## BaAg2As2 [No. 139], (001) facet
DFT (PBE) results
E_surf: 0.48 J/m²

## Mg-MOF-74 with Ni substituted at 2 of the six metal sites and F on the linker rings
Our DFT code (PBE-D4) results
host–guest binding energy for PH3: 96.6 kJ/mol
host–guest binding energy for CO2: 44.8 kJ/mol
LCD: 11.2 Å
diameter of the largest sphere that can pass through the pores: 9.7 Å

## TlBiCl6 [No. 12]
DD-RSH-CAM with spin-orbit coupling results
theoretical bandgap difference (lowest direct − fundamental, DD-RSH-CAM): 0.32 eV

## InOBr (indium oxide bromide) [No. 59]
HSE06+D3 results
V/N: 20.7 Å^3/atom

## Cs3Gd(PO4)2 [No. 4]
r2SCAN meta-GGA results
remark: the magnetic order is undecided
net spin moment: 0.50 μB/atom

## Rb2SiS3 [No. 12]
r2SCAN+rVV10 results
calculated density: 2.81 g/cm3
E_hull (compound itself excluded from the hull): -40 meV/atom
E_coh: 3.94 eV atom⁻¹

## LaZrRe4 [P-3m1], (0001) surface
DFT (PBE) results
E_surf: 1.26 J/m²

## YCuSn [No. 194]
r2SCAN meta-GGA results
V/N: 21.9 Å^3/atom

## Li2PbF6 (lithium hexafluoroplumbate(IV)) [No. 162]
r2SCAN+rVV10 results
V/N: 12.3 Å^3/atom

## lithium-doped Cu2O with a dopant concentration of 10^19.6 cm⁻³, grown at 900 °C with anion share 0 and a hydrogen partial pressure of 10^0 bar
VASP (PBEsol) results
remark: hydrogen from H2 or its compound with the anion, whichever gives it the lower chemical potential
acceptor energy level: 0.145 eV

## Rh/GaP(110)
PBEsol line-up and work functions (HSE06 valence edge cancels) results
interface slope parameter S: 0.088

## CuGaI4 [No. 82]
HSE06 hybrid DFT results
theoretical E_g: 2.96 eV